Calculated properties

Calculations on the initial uptake of SiCl4 with no inhibitor on bare Si(100), with buckled dimers (p(2×2)) versus amorphous Si3N4 with 4.3 NH2 and 4.3 NH per nm² (at 10 Pa precursor) with transition-state theory on rev-vdW-DF2//r²SCAN+rVV10 (no better than guessing on published processes) (remark: this method missed its lab check on sticking probabilities; first steps on ideal surfaces, not a film's selectivity; one patch of a glass that a learned potential made; the limits are for a further step that takes 1 s or no time; the slab has a lower form; this approach missed its lab check on selectivity; uptake on bare Si may be too low) yield a lower limit of log10 of the uptake rate on bare Si over that on Si3N4 (600 °C) of -1.9 and a upper limit of log10 of the uptake rate on bare Si over that on Si3N4 (600 °C) of -0.5.